[LC-ωPBE-D3(BJ)/SMD//B3LYP-D4] wet-chemical oxidation of the silicon–germanium bond in SiHF2–GeH3 (SiGe cluster model) by aqueous peracetic acid, 3 further explicit waters, etchant at 1 mol/L, multistep oxidation (remark: this method missed its lab check; the change with temperature is unreliable; ωB97M-V's barriers for Ge and SiGe are far above those from measured etch rates): log10 of the Eyring rate per bond in s⁻¹ (80 °C, 1 mol/L of etchant) = 1.9
[ωB97M(2)//PBE0-D3(BJ)] gas-phase reaction In(nBu)Cl2 → InHCl2 + C4H8, C4H8: 1-butene (remark: not checked against measurements): activation enthalpy at 298 K (one step) = 187.6 kJ/mol
[r2SCAN] Ce-doped polar orthorhombic Hf0.25Zr0.75O2 (Pca2₁) with Ce on 3.12% of cation sites, stress-free, one quasi-random Zr24Hf7CeO64 cell, uniform polarization reversal with oxygen crossing the cation planes, through Pbcm (remark: the same calculation in r2SCAN+rVV10 missed its lab check; real films switch at far lower fields): intrinsic coercive field from the path's steepest slope (forward) = 15.0 MV/cm, intrinsic coercive field from the path's steepest slope (backward) = 15.0 MV/cm
[r2SCAN ΔSCF on r2SCAN+rVV10 geometries] amorphous InGaZnO4 with 6.9 OH per nm², C atom (in C4H10Al; bonded to 2 H, C and Al; C-C 1.53 Å, C-Al 1.97 Å) of reacted AlEt3 (split into C4H10Al (on O) and C2H5 (on Ga)), coverage 0.86 per nm² (remark: its lab check passed, but had no case like this; one small patch, and a learned potential made the glass; the surface is metastable, as it has a lower form; other products may be lower): core-level C 1s binding energy (from the vacuum level of the adsorbate-free surface, calibrated to one measured line) = 288.33 eV
[RPBE-D3//r2SCAN+rVV10] AlMe2F adsorbed on hydroxylated α-Al2O3(0001), with 15.3 bridging OH per nm², coverage 0.73 per nm², intact (remark: not checked against measurements; counts from the monomer, though the vapour can be largely dimers): adsorption energy (negative if bound) = -1.76 eV
[rev-vdW-DF2] unmodified TiN (100) surface, ordered monolayer of the thiol C8H18S (R-SH → RS* + ½ H2, R = octyl), 4.48 molecules per nm², 2 per cell (remark: this kind of calculation missed its lab check; such tilts were far too large): mean tilt of the tails from the surface normal = 40.5 degrees
[transition-state theory on ωB97M-V//r2SCAN+rVV10] amorphous SiO2 with 4.1 OH/nm², MoO2Cl2 adsorbed on a full inhibitor layer of dichlorodimethylsilane (bound by SiMe2Cl2 + H* → SiC2H6Cl* + HCl; 2.8 per nm²), less one molecule per cell,, 1.45 nm² cell (remark: not checked against measurements; one patch of a glass that a learned potential made; the slab has a lower form; with estimated vibrations): Arrhenius activation energy of molecular desorption (400 °C) = 0.71 eV, log10 of the rate constant of molecular desorption in s⁻¹ (250 °C) = 10.8, log10 of the rate constant of molecular desorption in s⁻¹ (400 °C) = 12.3
[RPBE//rev-vdW-DF2] SiH3I(ads) → SiH3(ads) + I(ads) on Si-terminated IrSi(011) (axes b < a < c) (remark: the saddle has no imaginary mode on a rigid slab; it probably has a faster way to split; the saddle is mainly another motion than the bond's breaking; the reactant is unbound in this method, so this means little): activation barrier from the adsorbed reactant = 0.06 eV
[ωB97M-V//ωB97X-D3(BJ)] gas-phase negative ion formation via e⁻ + HfCl3(OSiH3) → HfCl2(OSiH3)⁻ + Cl (remark: not checked against measurements): thermochemical threshold energy at 0 K = 4.11 eV
[vdW-DF2] GeCl4 adsorbed on the bare (0001) facet of Ru, coverage 0.99 per nm², reacted: split into GeCl (on Ru) and 3 × Cl (on Ru), 3 Ge-Cl bonds opened: shortest bond from adsorbate Ge to surface Ru = 2.53 Å
[r2SCAN] amorphous Ga2O3, Ga atom (neighbours O at 1.84, 1.85 and 1.89 Å; nearest metal Ga at 3.17 Å; 3.75 Å from the defect) with the most spin in its sphere at an O vacancy holding two H (charge +1; as one H on metal and a hydroxyl; the missing O was bonded to 3 Ga; nearest metals Ga at 2.0 Å, Ga at 2.2 Å, Ga at 2.6 Å, Ga at 2.7 Å and Ga at 2.9 Å) (remark: a learned potential made the glass; this form is never the stable one in HSE06): net s spin on the atom (in its PAW sphere) = 0.147 electrons, net p spin on the atom (in its PAW sphere) = 0.133 electrons, net d spin on the atom (in its PAW sphere) = 0.002 electrons
[r2SCAN+rVV10] single Mg adatom on the Cu(100) surface (remark: this method missed its lab check on metal adatoms): adsorption energy from the free atom (negative if bound) = -2.045 eV
[r2SCAN ΔSCF on r2SCAN+rVV10 geometries] bare monoclinic HfO2(001), surface Hf atom (bonded to 5 O, and to S of the adsorbate; 0.8 Å below the adsorbate-free surface's top heavy atom) beside reacted EtSH (split into C2H5S (on Hf) and H (on O)), coverage 0.95 per nm² (remark: its lab check passed, but had no case like this; the surface is metastable, as it has a lower form; its calibration, in a metal, may not carry over; other products may be lower; less sure for a transition metal in a compound): core-level Hf 4f7/2 binding energy (from the vacuum level of the adsorbate-free surface, calibrated to one measured line) = 21.93 eV
[HSE06-D3(BJ)//r2SCAN+rVV10 with a CCSD(T) cluster correction] Si(111) terminated with one H per outermost Si atom, etch step H2O2(g) → H2O (near the surface, with no covalent bond to it) + O (on its neighbour Si and the site's own Si), with the surface's Si-Si (the named bond) parted (the first reaction of H2O2 near the Si-Si back bond of (*Si)2SiF2; once the site has reacted with 1 HF), 1.15 nm² cell (remark: not checked against measurements): adsorption energy before reaction (negative if bound) = -0.29 eV, reaction energy (from the separated reactants to the product) = -5.49 eV
[HISS] H interstitial in 1:2:1 (In:Ga:Zn) amorphous In-Ga-Zn oxide, 171-atom sample no. 4 (remark: a learned potential made the glass; not checked against measurements): transition level below conduction band (+1/-1, between each charge's most stable site, counting only the hydride at -1) = -0.48 eV, transition level below conduction band (+1/-1, between each charge's most stable site) = -0.33 eV
[HSE06] zinc-blende silicon carbide, Sc substituting for C: distance from the Sc atom to its nearest neighbour, C (charge +1) = 2.13 Å, displacement of the Sc atom from the lattice site (charge +1) = 1.34 Å